Simulation summary

MS2 gives a nanosheet of AlB3N4 an E_vac − E_CBM of 1.33 eV.
DFT-PBEsol predicts that a PtPdGeSi(001) slab (P2_1/m) (12.2 Å film) has an average DOS within approximately ±0.2 eV of the Fermi level of 0.329 states/eV per atom.
DFT-PBEsol predicts that tin substituting for indium in a sheet of BiInS3 (1 in 7) (remark: doubtful) has an E_vac − E_CBM of 5.10 eV.
optB88-vdW gives HfSiSe (P4/nmm) a computed occupied-unoccupied gap of 0.000 eV.